{"formula": "SiH₂OC(CH₃)(CHC(CH₃)(O))* → SiHOC(CH₃)(CHC(CH₃)(O))* + H* on Pt(111)", "xc": "RPBE//rev-vdW-DF2", "remark": "not checked against measurements", "reaction energy at infinite separation of the adsorbed species [eV]": -1.04}
{"formula": "cristobalite-like GeSe2", "sg": "I-42d", "case": "Au on Ge's site", "xc": "HSE", "emission linewidth at room temperature for hole capture by the -2 charge state [eV]": 0.29}